Calculated properties

| Crystal | Symmetry | System | Functional | Remark | Result |
|---|---|---|---|---|---|
| cubic BAs | F-43m | Ge substituting for As, in the growth that favours it most, with chemical potentials relative to the elements of -0.18 eV for Ge and 0 eV for As | r²SCAN with HSE06 band edges | not checked against measurements | formation energy at the VBM for charge state -1 1.76 eV; defect formation energy E^f for a mid-gap Fermi level 0.84 eV |
| amorphous In-Ga-Zn oxide (In:Ga:Zn = 1:3:2) | - | O atom (bonded to 2 Ga and 2 Zn; 3.81 Å from the defect) at an O vacancy (charge 0; the missing O was bonded to 2 In, 1 Ga and 1 Zn; nearest metals In at 1.8 Å, In at 1.9 Å, Ga at 2.2 Å, Zn at 2.5 Å and Ga at 3.6 Å) | r2SCAN meta-GGA | such values missed their lab check; a learned potential made the glass | NQCC C_Q for ¹⁷O -2.81 MHz; quadrupolar asymmetry parameter η_Q 0.63 |
| SiClF3 adsorbed on the NiSi (010) facet terminated by nickel and silicon (b axis shortest, c axis longest) | - | - | detailed balance with unit sticking on optB88-vdW//rev-vdW-DF2 | the same calculation in rev-vdW-DF2 missed its lab check on binding energies | log10 k_des(200 °C) in s⁻¹ 12.6; log10 k_des(300 °C) in s⁻¹ 13.0; log10 k_des(400 °C) in s⁻¹ 13.3 |
| TiN(001)/m-ZrO2(010)/TiN(001) (+5.5 O/nm²) | - | added N atom (bonded to 1 N at 1.37 Å, 2 Ti at 1.97 to 1.98 Å and 1 Zr at 2.31 Å; 0.7 Å outside the electrode's outer plane) at interstitial N (0.7 Å outside the electrode's outer plane) in a stack | LAK ΔSCF on r²SCAN geometries | atoms' shifts narrowly missed their lab check; one small model of the interface; includes a wider rearrangement of the stack | N 1s XPS peak position in binding energy (E_F = 0, calibrated to one measured peak) 397.24 eV; ΔE_B(N 1s) relative to the electrode-interior average without the defect 0.13 eV |